a-InZnO (In:Zn = 1:1), O atom (neighbours In at 2.11 Å (which has 5 O), In at 2.12 Å (6 O), In at 2.15 Å (4 O); 2.46 Å from the defect) at interstitial H (charge -1; as H on metal; nearest metals In at 1.9 Å, In at 2.0 Å, In at 2.6 Å, In at 3.2 Å and In at 3.5 Å) by r²SCAN (remark: such values missed their lab check; a learned potential made the glass; usually not the lowest form at this charge) => quadrupole coupling C_Q of ¹⁷O 3.68 MHz, field-gradient asymmetry η 0.39
HfZrO4 (Pc), Si on Hf's site next to W on Hf's site, polar orthorhombic phase, Hf and Zr in alternate (001) planes, charge -1, spin 3/2, about C1 symmetry, nucleus: O with 2 Zr at 2.00 to 2.14 Å and 1 W at 2.06 Å, 2.06 Å from the atom with the most spin by DD-PBE0 on HSE06 geometries (remark: the sign means little, as η is near 1) => quadrupole coupling eQVzz/h of ¹⁷O 2.27 MHz
AlMe2(OiPr) adsorbed on bare β-Si3N4(0001), molecularly adsorbed at 0.67 per nm² by RPBE-D3//r2SCAN+rVV10 (remark: not checked against measurements; counts from the monomer, though the vapour can be largely dimers; the surface is metastable, as it has a lower form; at best metastable, as a reacted form is lower in r2SCAN+rVV10) => adsorption energy (negative if bound) -4.61 eV
SiH2I on Si-terminated tetragonal WSi2(112) with 6.4 preadsorbed Br atoms per nm², surface cell area 1.24 nm² by RPBE//rev-vdW-DF2 (remark: the same calculation in rev-vdW-DF2 missed its lab check on clean surfaces; the surface itself rearranges; the layer rearranges into a higher form than its reference, and a lower one may exist; the layer has a lower arrangement that the search missed) => formation energy (against SiH4(g), HI(g) and H2(g)) 0.86 eV
As vacancy near the interface of pseudomorphic Al0.25Ga0.75As on GaAs(001), Al0.25Ga0.75As side of interface 1, d = 2.1 Å, NN = 1 Al + 3 Ga by r²SCAN (remark: one site in one model; a metastable level in HSE06; the same calculation in HSE06 missed its lab check) => transition level above valence band of GaAs (+1/0) 0.41 eV
IGZO (R3m, rhombohedral), Sn replacing In, ordered cell, defect charge +1 by PBEsol (partly with r2SCAN force constants) + T-matrix (remark: not checked against measurements; the defect's scattering is probably a little low; a charged defect's resonance can depend on the cell's size; the real, disordered material conducts heat much less well) => lowest resonant phonon-scattering frequency (sharp or broad, from the scattering phase shifts) 3.0 THz
pristine (111) facet of Pd, ordered monolayer of the phosphonic acid C18H39O3P (R-PO(OH)2 → RPO3H* + ½ H2, R = octadecyl), 1-molecule cell, 3.81 molecules/nm² by r2SCAN+rVV10 on rev-vdW-DF2 geometries (remark: this kind of calculation missed its lab check; r2SCAN+rVV10's magnetism here may be an artefact; such changes were mostly too negative) => change in work function on coating -1.10 eV
SiO2 (amorphous, OH surface density 4.1/nm²), etch step (*O)Si(OH)3 + H2O(g) + H2O(g) → *OH + H2O(g) + Si(OH)4(g) (H2O breaking the last Si-O back bond, with a second H2O as the proton's relay; once the site has reacted with 2 H2O), four-coordinate Si site, Si-O = 1.62/1.63/1.63/1.63 Å in the initial state, 1.63 Å bond dissociates, 1.45 nm² periodic cell by transition-state theory on rev-vdW-DF2//r2SCAN+rVV10 (remark: r2SCAN+rVV10 missed its lab check on barriers; one patch of a glass that a learned potential made; one site of one small amorphous model; the products lie above the transition state; the saddle may be that of another motion; the surface is metastable, as it has a lower form) => log10 of the rate constant of crossing the barrier in s⁻¹ (from the adsorbed state, 25 °C) -17.3, log10 of the rate constant of crossing the barrier in s⁻¹ (from the adsorbed state, 250 °C) -5.0, log10 of the rate constant of crossing the barrier in s⁻¹ (from the adsorbed state, 600 °C) 1.4
tungsten(IV) sulfide, recoiling W atom, 2H, PKA with 6 S neighbours, 150 atoms, T = 0 K, r2SCAN+rVV10 lattice, direction [-0.32 1 -0.68 -0.47], 16° from the closest bond vector, passing 0.7 Å from the S atom 2.3 Å ahead, one run with E_PKA = 18.8 eV by r2SCAN molecular dynamics => distance of the struck atom from its site (at 92.91 fs) 2.50 Å, distance of the struck atom from its site (at 139.53 fs) 3.00 Å, distance of the struck atom from its site (at 213.15 fs) 3.34 Å, distance of the struck atom from its site (at 314.17 fs) 3.36 Å, distance of the struck atom from its site (at 473.04 fs) 2.82 Å, distance of the struck atom from its site (at 706.6 fs) 3.07 Å
Cr(001)/P4mm-PbZr0.5Ti0.5O3(001)/Cr(001) junction in short circuit, 17 cation planes thick, ending in PbO, ordered alloy, bcc Cr strained to fit the film, abrupt single-domain model, at the interface that the polarization points away from by r2SCAN+rVV10 (remark: not checked against measurements) => distance from the film's outermost cations to the electrode's first plane 2.47 Å, buckling of the electrode's first plane 0.41 Å, Bader charge of the nearer half of the electrode 3.06 e/nm², mean Bader charge of the film's outermost O -1.16 e, greatest height of the film's O beyond its outermost cations 0.59 Å
carborundum (P6_3mc, hexagonal), O on C's site at the triple Shockley stacking fault (5,3) on (0001), polytype: 4H, Zhdanov order: towards the Si face, charge: 0, reference: same defect at the cubic site in bulk by PBEsol on rescaled r2SCAN geometries (VASP) (remark: not checked against measurements; a lower structure may be missing) => site energy (0.9 Å from the fault's middle towards the cation face, in cubic stacking) -0.382 eV, site energy (1.6 Å from the fault's middle towards the anion face, in cubic stacking) -0.613 eV, site energy (4.1 Å from the fault's middle towards the anion face, in cubic stacking) -0.644 eV
the reaction Co(iPr-dad)* → Co* + iPr-dad* on Co/Si-terminated CoSi2(110), iPr-dad: 1,4-diisopropyl-1,4-diazabutadiene by optB88-vdW//rev-vdW-DF2 (remark: this method puts whole depositions too far uphill) => reaction energy (each species adsorbed separately) -0.29 eV
wurtzite gallium mononitride, pair made of B replacing Ga and a missing Ga atom, charge -1, C1 symmetry, local vibrational mode: the highest of 6 found about its light atoms by r²SCAN => share of the mode's kinetic energy (on the defect's B) 0.51, share of the mode's kinetic energy (on an N 1.59 Å from the defect's B) 0.19, share of the mode's kinetic energy (on an N 1.68 Å from the defect's B) 0.07, share of the mode's kinetic energy (on an N 1.66 Å from the defect's B) 0.07, share of the mode's kinetic energy (on an N 1.64 Å from the defect's B) 0.05, angle of the motion from the c axis (for the defect's B) 69 degrees
bare GaAs(111)A(2×2) slab, neutral B atom on Ga's site, 1.66 nm² surface cell by ωB97M-V//r2SCAN+rVV10 (remark: r2SCAN+rVV10 missed its lab check) => segregation energy from the fifth atomic layer to the top atomic layer (negative if favourable) 0.00 eV, segregation energy from the fifth atomic layer to the third atomic layer (negative if favourable) -0.12 eV
polar Pca2₁ Hf0.5Zr0.5O2 with cation-site fractions of 6.25% Ge and 6.25% Ce, stress-free, one Hf14Zr14Ge2Ce2O64 SQS, homogeneous ferroelectric reversal, oxygen shifting across the cation planes via the Pbcm phase by GGA-PBEsol (remark: not checked against measurements) => switching barrier 145.8 meV per formula unit, energy of the reversed state relative to the start, with the dopants left in place -5.4 meV per formula unit, spontaneous polarization (half the charge switched along c) 76.6 μC/cm²
the aqueous equilibrium [CuI(H2O)4]⁺ + I⁻ ⇌ [CuI2(H2O)3] + H2O by LC-ωPBE-D3(BJ)/SMD//B3LYP-D4 with no outer waters (remark: the same calculation in ωB97M-V/SMD missed its lab check; the method's mean absolute error on like measurements is 10.4 log units) => log10 of the binding constant at 25 °C 6.8
the gas-phase ion-pair formation e⁻ + WO2(NMe2) → WO2⁻ + NMe2⁺ (rearranged) + e⁻ by PBE0-D3(BJ)//ωB97X-D3(BJ) (remark: not checked against measurements) => thermochemical threshold energy at 0 K 8.10 eV
AlN(10-10)-supported Re_3 cluster (bare support), most stable structure located, not reacted with the substrate by r2SCAN+rVV10 (remark: this method missed its lab check) => binding energy per atom against isolated adatoms (positive if bound) 2.00 eV, energy to detach one atom as an isolated adatom 2.67 eV, energy per atom relative to the bulk metal 3.23 eV, binding energy per atom against free atoms (positive if bound) 4.73 eV
reaction 5 Ti(CH3)2Cp2(g) + 6 SiH3Cl(g) → Ti5Si3(s) + 10 CpH(g) + 3 SiH2Cl2(g) + 5 C2H4(g) + 6 H2(g) by optB88-vdW//rev-vdW-DF2 (remark: this method missed its lab check, putting depositions too far uphill) => electronic reaction energy 8.43 eV, reaction free energy with each gas at 1 bar (200 °C) -1.10 eV, reaction free energy with each gas at 1 bar (300 °C) -2.93 eV, reaction free energy with each gas at 1 bar (400 °C) -4.72 eV
the reaction NiCp2* → Ni(Cp)* + (Cp)* on Ni/Si-terminated NiSi(010) (axes b < a < c) by harmonic transition-state theory on rev-vdW-DF2 (remark: this method missed its lab check on barriers; the path may rise further; only an estimate, as no saddle converged) => log10 of the forward rate constant in s⁻¹ (200 °C) 2.6, log10 of the forward rate constant in s⁻¹ (300 °C) 4.3, log10 of the forward rate constant in s⁻¹ (400 °C) 5.4, log10 of the backward rate constant in s⁻¹ (300 °C, per site at unit coverages) -17.0, log10 of the reaction probability per collision from the gas (300 °C) 0.0
pristine rhodium (111) substrate, F atom (in F5W; bonded to W; F-W 1.89 Å) of the adsorbed product of the step WF6 → WF5* + F*, coverage 1.01 × 10¹⁴ cm⁻² by PBEsol ΔSCF on r2SCAN+rVV10 geometries (remark: its lab check passed, but had no case like this; the product may have lower forms; a charge-transfer final state, so the main line may lie higher) => core-level F 1s binding energy (from the Fermi level, calibrated to one measured line) 683.38 eV
platinum dialuminide (Fm-3m, cubic), vacancy-mediated Ga diffusion, replacing aluminum, with an aluminum-site vacancy as its partner by PBEsol on r2SCAN geometries (remark: not checked against measurements; activation energies built on it missed their lab check) => migration barrier (in all three dimensions) 0.96 eV, top of the highest hop in which the guest moves (above the lowest guest-vacancy pair) 0.88 eV
HfSiO4 (I41/amd), La on Hf's site, net spin 2 μB at charge +1 and 1 μB at charge 0 by DD-r2SCAN => mass-weighted displacement ΔQ between the charge states (+1/0) 3.79 amu^½ Å, largest displacement of an atom between the charge states (+1/0) 0.40 Å
rutile germanium oxide (P4_2/mnm, tetragonal), pair made of F replacing O and N replacing O, charge +1, spin 1/2, about C2v symmetry, nucleus: F with 3 Ge at 2.01 to 2.07 Å, part of the defect, 2.46 Å from the atom with the most spin by DD-PBE0 on HSE06 geometries => isotropic ¹⁹F hyperfine coupling a -32.9 MHz, axial ¹⁹F hyperfine coupling b (A∥ = a + 2b) 3.38 MHz, net spin on the atom (in its Voronoi cell) -0.002 electrons
wet-etch step in which HF in water breaks the Si-Ge bond of the SiGe cluster model Si(GeH3)(OH)2-GeH3, 1 explicit waters beyond the reactants, c(etchant) = 1 mol/L, associative by ωB97M-V/SMD//B3LYP-D4 (remark: this method missed its lab check; ωB97M-V's barriers for Ge and SiGe are far above those from measured etch rates) => Gibbs energy barrier at 25 °C (largest rise from the reactants or any minimum reached first) 78.7 kJ/mol, log10 of the Eyring rate per bond in s⁻¹ (25 °C, 1 mol/L of etchant) -1.0, log10 of the second-order Eyring rate constant per bond in L mol⁻¹ s⁻¹ (25 °C, dilute limit) -1.0
reaction Al(CH3)3* → Al(CH3)2* + CH3* on Al-terminated γ-TiAl(110) precovered with 8.8 Cl per nm², surface cell area 1.37 nm² by harmonic transition-state theory on r2SCAN+rVV10//rev-vdW-DF2 (remark: the same calculation in rev-vdW-DF2 missed its lab check on clean surfaces' barriers; the layer has a lower arrangement that the search missed; the surface itself rearranges; counts from the reactant's rearranged layer; the search may have missed a lower arrangement of the layer; may include a further rebuilding of the surface; the layer is metastable; any barrier to entering the layer is left out; the slab's lower magnetic state isn't used) => log10 of the reaction probability per collision from the gas (300 °C, if the layer doesn't block it) -3.3
pre-reactive complex of the abstraction TaI5 + GeH3 → TaI4 + GeH3I in the gas phase, multiplicity: doublet by ωB97M-V//ωB97X-D3(BJ) (remark: not checked against measurements; strong spin-orbit coupling is left out) => enthalpy at 298 K relative to the separated reactants -25.5 kJ/mol
monoclinic hafnium dioxide, pair made of C replacing O and an interstitial Cu atom, charge 0, spin 1/2, on the O site with 4 Hf at a mean 2.20 Å, about C1 symmetry, nucleus: O with 3 Hf at 2.05 to 2.14 Å, 2.9 Å from the atom with the most spin by DD-PBE0 on HSE06 geometries => isotropic ¹⁷O hyperfine coupling a -8.45 MHz, axial ¹⁷O hyperfine coupling b (A∥ = a + 2b) -4.08 MHz, quadrupole coupling eQVzz/h of ¹⁷O 0.78 MHz, net spin on the atom (in its Voronoi cell) 0.027 electrons
the reaction SiHCl3* → SiHCl2* + Cl* on Co/Si-terminated CoSi(100) precovered with 1.3 iPr-amd per nm², 1.56 nm² cell, iPr-amd: N,N'-diisopropylacetamidinate by rev-vdW-DF2 (remark: the saddle is mainly another motion than the bond's breaking) => Si-Cl distance in the transition state (breaking bond) 2.16 Å, magnitude of the transition state's imaginary frequency (rigid slab) 112 cm-1, net Bader charge on the adsorbate in the transition state -0.26 e, zero-point correction to the forward barrier -0.07 eV
Si(111) capped by a monolayer of F, one on each topmost Si, etch step F2(g) → F (on a further Si) + F (on its neighbour Si and a further Si), with the surface's Si-Si parted (the first reaction of F2 near the Si-Si back bond of (*Si)3SiF), 1.15 nm² surface cell by r2SCAN+rVV10 (remark: this method missed its lab check on barriers; a structure isn't fully relaxed; another bond may react more easily) => transition-state energy (relative to the separated reactants) 0.08 eV
Bi substituted at the Ta position in non-crystalline Ru50Ta50, sample mean, one value per site by r²SCAN (remark: this method missed its lab check; a learned potential made the glass; only 2 sites gave a value; sites were chosen for an easy hop of the host's atom) => activation energy of the vacancy hop relative to Ta's own (barrier difference less binding) -1.05 eV
orthorhombic (Pca2_1) Hf0.5Zr0.5O2(001) ferroelectric capacitor with Mo(110) electrodes at zero bias, 8 cation planes thick, ordered alloy, bcc Mo strained to fit the film, abrupt single-domain model, polarization counted from cubic fluorite, with Ta in place of the metal of the electrode's first plane at its top interface, at the bottom electrode by LDA on r2SCAN+rVV10 geometries (remark: the same calculation in r2SCAN+rVV10 missed its lab check; includes any change in the interface's bonding) => change in the electron barrier on polarization switching (pointing away from the electrode minus toward it) 0.05 eV